Calculated properties

Within DD-r²SCAN, the Al_Zn–V_Ga pair in ZnGaInO4 in P2/m, no. 10 (ordered-cation model, N↑ − N↓ equivalent to 1 μB at q = +1 and 0 μB at q = 0) (remark: one charge is never the lowest (negative U)) is found to have a ΔQ (+1/0) of 3.58 amu^½ Å and a largest atomic displacement between the +1 and 0 charge states of 0.30 Å. Within r²SCAN+rVV10, ZrCp(NMe2)3 adsorbed on bare monoclinic HfO2(001) (0.95 intact molecules per nm²) (remark: partly dissociated, with a bond stretched by over 18%; the surface is metastable, as it has a lower form; a bond of the surface opens) is found to have an adsorbate net charge from Bader analysis of 0.15 e and a vacuum level shift upon adsorption of -0.82 eV. Within binary-encounter-Bethe (BEB) theory on G0W0 levels//ωB97X-D3(BJ), gaseous GeMe3(OSiH3) (name: trimethyl(siloxy)germane) (remark: not checked against measurements) is found to have a total ionization cross section at an incident electron energy of 12 eV of 0.404 Å², a total ionization cross section at an incident electron energy of 15 eV of 2.20 Å², a total ionization cross section at an incident electron energy of 20 eV of 6.75 Å², a total ionization cross section at an incident electron energy of 30 eV of 13.1 Å², a total ionization cross section at an incident electron energy of 50 eV of 18.0 Å² and a total ionization cross section at an incident electron energy of 70 eV of 18.8 Å². Within HISS, an O vacancy with 2 La in place of 2 Hf beside it near the interface of orthorhombic HfO2(100) on amorphous SiO2 (in orthorhombic HfO2, 0.7 Å from interface 1) (remark: one site in one model; a metastable level in HSE06; includes a wider rearrangement of the stack; the same calculation in HSE06 missed its lab check) is found to have a (0/-1) charge transition level above the VBM of orthorhombic HfO2 of 6.70 eV and a (-1/-2) charge transition level above the VBM of orthorhombic HfO2 of 5.75 eV. Within LDA, a bilayer of HfSSe (S-Hf-Se from the bottom) in AbC BcA stacking (sites lettered from the bottom, anions in capitals) (remark: not checked against measurements) is found to have a ΔE_stack vs. AbC AbC of 38.52 meV per unit cell, a vertical distance between the nearest atomic planes of adjacent layers of 3.034 Å, a ΔV (top vacuum − bottom vacuum) of -127.9 mV, an interlayer shear mode of rigid layers of 8.0 cm-1 and a layer-breathing mode (LBM) frequency for rigid layers of 28.4 cm-1. The O_i–O_i pair in hexagonal La2O3 (net charge -2, on the oxygen lattice site with 6 O–La bonds of 2.73 Å) was studied in r2SCAN, where its Bader effective charge of an individual La atom at a distance of 4.2 Å from the defect center equals 2.06 e, its Bader effective charge of an individual La atom at a distance of 4.3 Å from the defect center equals 2.09 e, its Bader effective charge of an individual La atom at a distance of 4.7 Å from the defect center equals 2.06 e, its Bader effective charge of an individual O atom at a distance of 4.8 Å from the defect center equals -1.35 e, its Bader effective charge of an individual La atom at a distance of 4.9 Å from the defect center equals 2.08 e and its Bader effective charge of an individual La atom at a distance of 6.1 Å from the defect center equals 2.06 e. Within r²SCAN+rVV10, HCl-covered tetragonal SrTiO3(001), TiO2-terminated, at 9.9 HCl per nm², starting from the bare surface (1.21 nm² surface cell) (remark: a rebuilt layer, which a real surface needn't reach; from a provisional projection) is found to have an initial-state average ICOHP of the back bonds to O left unbroken, for surface Ti that gains 1 added Cl neighbours of -4.84 eV and an ICOHP_avg,after of retained Ti–O back bonds for surface Ti coordinated by 1 added Cl of -4.41 eV. the reaction Pt(CH3)3(Cp)* → Pt(cyclo[CCHCHCHCH])(CH3)3* + H* on Si-terminated PtSi(011) (axes b < a < c) precovered with 3.8 N(CH3)2 per nm² (surface cell area 1.58 nm²) was studied in r²SCAN+rVV10//rev-vdW-DF2 (remark: the same calculation in rev-vdW-DF2 missed its lab check on clean surfaces' barriers; it binds differently on the clean surface), where its change in apparent activation energy relative to the clean surface, both measured from the gas phase equals 0.65 eV. Mn interstitial at the 90° Shockley partial dislocation in Si in Fd-3m, no. 227 (Burgers vector 1/6⟨112⟩, line along ⟨110⟩, glide plane (111), core structure: glide set, with the single-period reconstruction, one defect per 15.4 Å of line) was studied in r2SCAN, where its distance between manganese and its closest atom in the bulk, charge +1 equals 2.42 Å, its Löwdin atomic charge on Mn in the bulk (q = +1) equals 0.80 e and its Hirshfeld magnetic moment of Mn in the bulk in charge state +1 equals 3.27 Bohr magnetons. polar orthorhombic (Pca21) ZrO2 with Tb on 18.8% of the cation sites and compensating vacancies on 4.69% of the O sites (stress-free, one quasi-random Zr26Tb6O61 cell, single domain, axis 1 the long one and 3 along the polarization as counted from fluorite) was studied in r2SCAN (remark: not checked against measurements; the polar phase is strongly distorted; a more distorted form of the stress-free polar phase is lower), where its C11 equals 297 GPa, its C22 equals 366 GPa, its C33 equals 365 GPa, its C23 equals 127 GPa, its C13 equals 95 GPa and its C12 equals 121 GPa. subsurface H_i in Ru(10-10) (7 H adatoms per cell (10.1 nm⁻²), the most weakly bound one moved to its preferred site between 2.15 and 4.3 Å deep while the rest remain adsorbed) was studied in BEEF-vdW on rescaled rev-vdW-DF2 geometries (remark: the same calculation in rev-vdW-DF2 missed its lab check on pure metals), where its energy relative to the H adatom equals 0.74 eV. 4H-SiC (space group P6₃mc) in which V replaces 2.78% of the C atoms (1.3×10²¹ cm⁻³) (neutral dopants in a periodic cell, on a hexagonal site adjacent to 4 Si, pure-host r2SCAN lattice, site symmetry m, spin-orbit coupling excluded) was studied in HSE06 on r²SCAN geometries (remark: not checked against measurements; another form is close in energy, and other methods may prefer it), where its shift ΔE of the lowest CBM-derived majority-spin level upon doping equals -0.134 eV, its spectral weight of the lowest CBM-derived majority-spin level equals 66 %, its shift ΔE of the second-lowest CBM-derived majority-spin level upon doping equals 0.247 eV and its spectral weight of the second-lowest CBM-derived level (majority spin) equals 20 %. the reaction Co(tmeda)Cl2* + Si* → Co(tmeda)Cl* + SiCl* on Co(0001) (tmeda: tetramethylethylenediamine) was studied in harmonic transition-state theory on rev-vdW-DF2 (remark: this method missed its lab check on barriers; a bond is so stretched that an adsorbate may be little more than its pieces; close to its periodic image, so may depend on the cell's size; only an estimate, as no saddle converged; further bonds break past the saddle), where its log10 of the forward rate constant in site⁻¹ s⁻¹ at 200 °C and unit coverages equals 8.3, its log10 of the forward rate constant in site⁻¹ s⁻¹ at 300 °C and unit coverages equals 9.2 and its log10 of the forward rate constant in site⁻¹ s⁻¹ at 400 °C and unit coverages equals 9.8. An O atom (bonded to 4 In at 2.19 to 2.30 Å) in amorphous InGaO_x (In/Ga = 2/1) (defect-free quenched configuration #3) was studied in r2SCAN (remark: such values missed their lab check; a learned potential made the glass), where its ¹⁷O C_Q equals 1.67 MHz and its asymmetry parameter η of the electric field gradient tensor equals 0.37. Within G₀W₀@r²SCAN + r²SCAN relaxation energies, an Ag_Ta center in ferroelectric TaLiO3 (remark: less sure for a partly filled d or f shell; the host's gap is unsure; not converged with the cell's size; not checked against measurements) is found to have a (−4/−3) charge transition level above the VBM of 3.52 eV. Within r²SCAN+rVV10//rev-vdW-DF2, SiHI(ads) → SiI(ads) + H(ads) on tetragonal MoSi2(110) (Mo/Si termination) (remark: not checked against measurements) is found to have a reaction energy at infinite separation of the adsorbed species of -0.15 eV. Within r²SCAN with HSE06 band edges, Cr on Zr's site in ZrSiO4 in I41/amd (remark: a further charge may be stable; this method missed its lab check) is found to have a q_min (lowest stable charge state) of -2 e. Within HSE06-D3(BJ) on r²SCAN+rVV10 geometries, one Cl atom on free-standing graphene with a V6 pore formed by removing one hexagonal ring (remark: barely checked against measurements; a lower site may be missing) is found to have a binding energy Eb at the lowest-energy site (with respect to the isolated atom, positive for binding) of 4.18 eV, an E(adsorbed) − E(sheet) − ½E(Cl2), deepest site of -2.86 eV and a ΔE_trap at the deepest site (relative to a pristine-sheet adatom, negative if trapped) of -3.50 eV. Co(acac)3 adsorbed on Si-terminated CoSi2(111) precovered with 16.1 Si per nm² (1.49 nm² cell, acac: acetylacetonate) was studied in r²SCAN+rVV10//rev-vdW-DF2 (remark: the same calculation in rev-vdW-DF2 missed its lab check on clean surfaces), where its Ead (negative = bound) equals -2.28 eV. An ordered monolayer of the carboxylic acid C5H10O2 (R-COOH → RCOO* + ½ H2, R = butyl) on bare WC(0001), ending in W was studied in r²SCAN+rVV10 on rev-vdW-DF2 geometries (remark: this kind of calculation missed its lab check; at one density or more, a carboxylate has bent over, and binds through its carbon too), where its packing density with the lowest energy per molecule among 3.9, 4.55 and 5.47 equals 5.47 molecules/nm². the gas-phase DEA reaction ZrCl3(NiPr2) + e⁻ → ZrCl2(NiPr2)⁻ + Cl was studied in B2GP-PLYP-D3(BJ)//ωB97X-D3(BJ) (remark: not checked against measurements), where its thermochemical threshold at 0 K equals 4.42 eV. Within HSE06, the F_O–N_O pair in cubic Y2O3 in Ia-3, no. 206 (charge +1, spin 1/2, about C1 symmetry, nucleus: Y with 5 O at 2.21 to 2.32 Å and 1 N at 2.48 Å, 2.48 Å from the atom with the most spin) is found to have a Voronoi spin population of the atom of 0.035 electrons, a s-projected spin magnetization within the atom's PAW sphere of 0.003 electrons, a local p-channel spin population (PAW-sphere projection) of 0.033 electrons, an integrated d spin density inside the atomic PAW sphere of 0.026 electrons and an atomic f spin population ρf (PAW sphere) of 0.008 electrons. the gas-phase oxidative addition Ir(C2H4)(acac) + CH3CH2I ⟶ Ir(C2H4)(C2H5)I(acac) (acac: acetylacetonate) was studied in r²SCAN-D4//ωB97X-D3(BJ) (remark: the same calculation in ωB97M-V missed its lab check on transition metals' reaction enthalpies), where its 298 K reaction enthalpy equals -235.6 kJ/mol. BP:C (F-43m, [C] = 2.7×10²¹ cm⁻³, 6.25% of the B sublattice) (neutral dopants in a periodic supercell, undoped r2SCAN lattice parameters, without SOC) was studied in TASK on r²SCAN geometries (remark: not checked against measurements), where its doping-induced shift of the lowest level of the split conduction band edge equals -0.262 eV, its spectral weight carried by the lowest level arising from the conduction-band-edge splitting equals 88 %, its energy shift on doping of the second-lowest component of the split conduction band minimum equals 0.646 eV and its CB-edge spectral weight in the 2nd-lowest split level equals 10 %. the aqueous conversion of [Ca(C6H6O7)(H2O)5] (dodecahedral, singlet, ligand bound by 1 alcohol OH and 2 carboxyl O, protonated at carboxyl O and coordinated alcohol O) to [Ca(C6H6O7)(H2O)6] (capped octahedral, singlet, ligand bound by 1 carboxyl O, protonated at alcohol O and carboxyl O) (balanced by liquid water; ligand, in any protonation state: citrate) was studied in PBE0-D3(BJ)/SMD//B3LYP-D4 with no outer waters (remark: not checked against measurements), where its Gibbs energy change under standard-state conditions at 25 °C equals 13.9 kJ/mol. Within optB88-vdW//rev-vdW-DF2, the elementary step SiH3Cl(ads) → SiH2Cl(ads) + H(ads) on CsCl-structured RuSi(110) terminated by both Ru and Si, at PF3 precoverage of 3.1 nm⁻² (surface cell area 0.97 nm²) (remark: the same calculation in rev-vdW-DF2 missed its lab check on clean surfaces' barriers) is found to have a reverse Ea relative to isolated adsorbed products of 0.45 eV, an apparent activation barrier, referenced to the gas-phase reactant of -0.94 eV and a change in apparent activation energy relative to the clean surface, both measured from the gas phase of 0.22 eV. a 2-atom Mg cluster on α-cristobalite SiO2(101) with 4.9 single silanols per nm² (unreacted with the surface) was studied in rev-vdW-DF2 (remark: the same calculation in r2SCAN+rVV10 missed its lab check; may include a change of the surface itself), where its energy difference between heaped or upright and flat-lying structures (former minus latter) equals 0.09 eV. the reaction SiICH2CHCH2* → SiCH2CHCH2* + I* on Ni/Si-terminated NiSi(010) (axes b < a < c) was studied in rev-vdW-DF2 (remark: not checked against measurements), where its reaction energy at infinite separation of the adsorbed species equals -0.05 eV. Within harmonic transition-state theory on RPBE//rev-vdW-DF2, the reaction Rh(EtCp)(cod)* → Rh(EtCp)* + cod* on Rh(111) precovered with 10.2 H per nm² (1.57 nm² cell, cod: 1,5-cyclooctadiene) (remark: any barrier to entering the layer is left out; DFT didn't follow the whole path; may be too fast, as any rise to the separated fragments isn't counted) is found to have a log10 of the reactive uptake coefficient at 300 °C, excluding site blocking by the layer of -24.6. the reaction CHCHCCHCH* → CHCHCCHC* + H* on Al/Cu-terminated η2-CuAl(001) (axes b < c < a) was studied in r²SCAN+rVV10//rev-vdW-DF2 (remark: not checked against measurements), where its reaction energy at infinite separation of the adsorbed species equals 1.12 eV. Within r²SCAN+rVV10, the reaction Si-N-H* + AlCl3 → Si-N-AlCl2* + HCl (next cycle's ligand exchange; following N-H* + SiCl4 → N-SiCl3* + HCl and then N-SiCl3* + NH3 → N-SiCl2(NH2)* + HCl and then N-SiCl2(NH2)* + NH3 → N-SiCl(NH2)2* + HCl and then N-SiCl(NH2)2* + NH3 → N-Si(NH2)3* + HCl; the grafted Si is bonded to one NH of the surface) on β-Si3N4(0001) with respective NH2 and NH surface densities of 6.0 and 6.0 nm⁻² (1.50 nm² supercell) (remark: so low a frequency is only rough) is found to have a lower bound for the imaginary frequency ν‡ at the saddle point of 72 cm-1. One triplet O2 molecule in amorphous HfAl2O5 (at one cell's bottleneck, in a ring of 3 Al, 2 Hf and 5 O atoms, centred 1.55 Å from the nearest atom of the undisturbed glass, closest contact O to Al 2.09 Å, at the transition state) was studied in r²SCAN+rVV10 (remark: a learned potential made the glass; bonds of the glass change; the search can miss sites where the gas takes an electron or reacts; for the intact gas, which may also react with the glass; the gas is partly an ion, which semilocal DFT favours; the barrier is only a lower bound for its path; a lower path may be missing), where its overall charge on the molecule by Bader partitioning equals -0.40 e, its integrated spin density on the molecule divided by the free-molecule value equals 0.81, its bond length of the molecule equals 1.269 Å, its Δr_max of the host atoms equals 0.79 Å and its strain energy of the glass network equals 1.63 eV.